With transition-state theory on rev-vdW-DF2//r2SCAN+rVV10, we obtain for (cyclopentadienyl)tris(dimethylamido)hafnium adsorbed on a full inhibitor layer of thiophene (bound by thiophene → C4H4S*; 2.7 per nm²) on pristine W(110) (1.48 nm² cell, gas at 10 Pa) (remark: not checked against measurements; with estimated vibrations) a lg θeq for molecular adsorption at 250 °C, with no reactions considered of -7.8.

Calculations on MoO2Cl2 adsorbed on a full inhibitor layer of 2,2,6,6-tetramethyl-3,5-heptanedione (enol) (bound by Hthd + OH* → C11H19O2* + H2O; 1.4 per nm²), less one molecule per cell, on amorphous SiO2 with 4.1 OH per nm² (1.45 nm² cell, gas at 10 Pa) with transition-state theory on r2SCAN+rVV10 (remark: not checked against measurements; one patch of a glass that a learned potential made; the slab has a lower form; with estimated vibrations) yield a lg θeq for molecular adsorption at 400 °C, with no reactions considered of -6.5.

With transition-state theory on rev-vdW-DF2//r2SCAN+rVV10, we obtain for tetrakis(dimethylamido)hafnium adsorbed on a full inhibitor layer of methanethiol (bound by MeSH → CH3S* + ½ H2; 6.3 per nm²) on pristine Ru(0001) (1.57 nm² cell, gas at 10 Pa) (remark: not checked against measurements; with estimated vibrations) a lg θeq for molecular adsorption at 250 °C, with no reactions considered of -10.5.

Calculations on N,N-dimethylaniline adsorbed on bare (100) face of TiN (1.16 nm² cell, gas at 10 Pa) with transition-state theory on rev-vdW-DF2//r2SCAN+rVV10 (remark: not checked against measurements) yield a lg θeq for molecular adsorption at 250 °C, with no reactions considered of -3.6.

With transition-state theory on HSE06-D3(BJ)//r2SCAN+rVV10, we obtain for MoCl5 adsorbed on a full inhibitor layer of (dimethylamino)dimethyl(octyl)silane (bound by SiMe2(nOct)(NMe2) + H* → SiC10H23* + C2H7N; 2.7 per nm²), less one molecule per cell, on amorphous Al2O3 with 7.2 OH per nm² (1.11 nm² cell, gas at 10 Pa) (remark: not checked against measurements; energies may be too low, as the slab itself rearranged; it binds more strongly between the inhibitors; one patch of a glass that a learned potential made; rates may be too high at low temperature; the slab has a lower form; with estimated vibrations) a lg θeq for molecular adsorption at 400 °C, with no reactions considered of -6.1.

With transition-state theory on r2SCAN+rVV10, we obtain for MoCl5 adsorbed on a full inhibitor layer of 1,3-dimethylimidazol-2-ylidene (bound by IMe → C5H7N2* + ½ H2; 2.6 per nm²) on pristine Mo(110) (1.54 nm² cell, gas at 10 Pa) (remark: not checked against measurements; with estimated vibrations) a lg θeq for molecular adsorption at 400 °C, with no reactions considered of 0.0.

Calculations on RuO4 adsorbed on a full inhibitor layer of butyltrihydroxysilane (bound by Si(nBu)(OH)3 + NH2* → SiC4H11O3* + NH3; 3.4 per nm²), less one molecule per cell, on amorphous Si3N4 film surface with NH2 and NH site densities of 4.3 and 4.3 nm⁻², respectively (1.16 nm² cell, gas at 10 Pa) with transition-state theory on HSE06-D3(BJ)//r2SCAN+rVV10 (remark: not checked against measurements; one patch of a glass that a learned potential made; the reference layer relaxed to a lower form; the slab has a lower form; with estimated vibrations) yield a lg θeq for molecular adsorption at 250 °C, with no reactions considered of -4.4.

Calculations on MoO2Cl2 adsorbed on a full inhibitor layer of trimethoxy(propyl)silane (bound by Si(nPr)(OMe)3 + H* → SiC5H13O2* + CH4O; 2.5 per nm²), less one molecule per cell, on amorphous HfO2 surface with an OH density of 6.7 nm⁻² (1.19 nm² cell, gas at 10 Pa) with transition-state theory on HSE06-D3(BJ)//r2SCAN+rVV10 (remark: not checked against measurements; one patch of a glass that a learned potential made; with estimated vibrations) yield a lg θeq for molecular adsorption at 400 °C, with no reactions considered of -0.8.